{"formula": "monoclinic SnVS2Se2", "sg": "P2/m", "case": "2D sheet, 2-layer stack", "xc": "PBEsol+DMFT", "largest screened d-shell local moment in the paramagnetic phase [μ_B]": 0.783, "max. d-shell μ_inst [μ_B]": 1.915}
{"formula": "TiTaNbRh", "sg": "F-43m", "xc": "PBEsol+DMFT", "largest screened d-shell local moment in the paramagnetic phase [μ_B]": 0.190, "max. d-shell μ_inst [μ_B]": 1.732, "quasiparticle mass enhancement 1/Z": 1.122}
{"formula": "TaRhCoZn", "sg": "F-43m", "xc": "PBEsol+DMFT", "largest screened d-shell local moment in the paramagnetic phase [μ_B]": 0.487, "max. d-shell μ_inst [μ_B]": 1.472}
{"formula": "monoclinic Ni5Pt2Co2Mn3", "sg": "Pm", "case": "neutral missing Mn atom (next to 2 Co, 9 Ni and 1 Pt), supercell of 24 atoms", "xc": "PBEsol+DMFT", "largest screened d-shell local moment in the paramagnetic phase [μ_B]": 3.647, "max. d-shell μ_inst [μ_B]": 3.794}
{"formula": "tetragonal Ni2YSiP", "sg": "I4mm", "case": "(100) surface plane, 5.8 Å thin film", "xc": "PBEsol+DMFT", "largest screened d-shell local moment in the paramagnetic phase [μ_B]": 0.108, "max. d-shell μ_inst [μ_B]": 0.994, "quasiparticle mass enhancement 1/Z": 1.188}
{"formula": "cubic PtRhFeMg", "sg": "F-43m", "case": "neutral antisite Mg on the Fe sublattice, supercell of 32 atoms", "xc": "PBEsol+DMFT", "largest screened d-shell local moment in the paramagnetic phase [μ_B]": 2.928, "max. d-shell μ_inst [μ_B]": 3.054}
{"formula": "W3VS7Se", "sg": "Pm", "xc": "PBEsol+DMFT", "largest screened d-shell local moment in the paramagnetic phase [μ_B]": 0.285, "max. d-shell μ_inst [μ_B]": 1.801}
{"formula": "tetragonal WMoB", "sg": "P4/mbm", "xc": "PBEsol+DMFT", "largest screened d-shell local moment in the paramagnetic phase [μ_B]": 0.083, "max. d-shell μ_inst [μ_B]": 1.728, "quasiparticle mass enhancement 1/Z": 1.052}
{"formula": "ScNi7", "sg": "P-6m2", "xc": "PBEsol+DMFT", "largest screened d-shell local moment in the paramagnetic phase [μ_B]": 0.228, "max. d-shell μ_inst [μ_B]": 1.039}
{"formula": "hexagonal FeTa3S6", "sg": "P6322", "xc": "PBEsol+DMFT", "largest screened d-shell local moment in the paramagnetic phase [μ_B]": 0.511, "max. d-shell μ_inst [μ_B]": 1.576}
{"formula": "rhombohedral CrKSeTe", "sg": "R3m", "xc": "PBEsol+DMFT", "largest screened d-shell local moment in the paramagnetic phase [μ_B]": 3.382, "max. d-shell μ_inst [μ_B]": 3.572}
{"formula": "rhombohedral Mn3Ag4Te8", "sg": "R-3m", "case": "Al substituting for Mn, site fraction 1/6", "xc": "PBEsol+DMFT", "largest screened d-shell local moment in the paramagnetic phase [μ_B]": 3.869, "max. d-shell μ_inst [μ_B]": 3.985}
{"formula": "cubic InMnV6", "sg": "Pm-3", "xc": "PBEsol+DMFT", "largest screened d-shell local moment in the paramagnetic phase [μ_B]": 0.371, "max. d-shell μ_inst [μ_B]": 2.155}
{"formula": "α-nickel molybdate", "sg": "C2/m", "case": "Nb substituting for Mo (site 2 of 2), 25% Nb-doped", "xc": "PBEsol+DMFT", "largest screened d-shell local moment in the paramagnetic phase [μ_B]": 1.818, "max. d-shell μ_inst [μ_B]": 1.880}
{"formula": "tetragonal TiHf7C8", "sg": "P4/mmm", "case": "neutral missing Hf atom (site 4 of 4), supercell of 32 atoms", "xc": "PBEsol+DMFT", "largest screened d-shell local moment in the paramagnetic phase [μ_B]": 0.059, "max. d-shell μ_inst [μ_B]": 1.469}
{"formula": "tetragonal CuNi", "sg": "I41/amd", "case": "(001) surface plane, 8.7 Å thin film", "xc": "PBEsol+DMFT", "largest screened d-shell local moment in the paramagnetic phase [μ_B]": 0.700, "max. d-shell μ_inst [μ_B]": 1.019, "quasiparticle mass enhancement 1/Z": 4.235}